Computed values

formula & symmetry & method & distance to the next valence band [eV] \\
\hline
C₃₂H₃₀N₆O₆V₂ & No. 2 & r²SCAN+rVV10 & 1.12 \\
Sc₂I₂Cl & No. 12 & r²SCAN+rVV10 & 0.20 \\
Na₄V₂O₇ & No. 12 & r2SCAN & 0.04 \\
C₁₃H₁₆O₄S & No. 4 & r²SCAN+rVV10 & 0.00 \\
NbVRu₂Sb₂ & No. 6 & r2SCAN & 0.00 \\
C₁₅H₁₄Br₂N₂O₃ & No. 2 & r²SCAN+rVV10 & 0.00 \\
C₂₀H₁₉N & No. 2 & r²SCAN+rVV10 & 0.00 \\
CdSbS₂Cl & No. 62 & r2SCAN & 0.00 \\
PbHg₂ZnF₈ & No. 10 & r2SCAN & 0.44 \\
Sr2AgSb & Fm-3m & r²SCAN+rVV10 & 1.81 \\
monoclinic Ca₃SiO₅ & No. 8 & r2SCAN & 0.00 \\
RbPbTmCl₆ & No. 149 & r²SCAN+rVV10 & 0.66 \\
Li₃Er₂ScSe₆ & No. 12 & r2SCAN & 0.00 \\
Li₅TcN₄ & No. 59 & r2SCAN & 0.00 \\
K₂Ni₃Se₄ & No. 69 & r2SCAN & 0.30 \\
Tb₂Ti₂O₅S₂ & No. 139 & r2SCAN & 0.00 \\
Ag₂HgI₄ & No. 111 & r²SCAN+rVV10 & 0.00 \\
Cs₂U₃HfO₁₂ & No. 166 & r2SCAN & 0.13 \\
BaNd₂O₄ & No. 62 & r2SCAN & 0.00 \\
YAg(SO4)2 & P21/m & r2SCAN & 0.00 \\
C₅H₁₀N₂O₆ & No. 4 & r²SCAN+rVV10 & 0.00 \\
MgSbSe₂Br & No. 12 & r²SCAN+rVV10 & 0.08 \\
Fr2AgBiI6 & Fm-3m & r²SCAN+rVV10 & 0.38 \\
YCu₃Te₃ & No. 58 & r2SCAN & 0.00 \\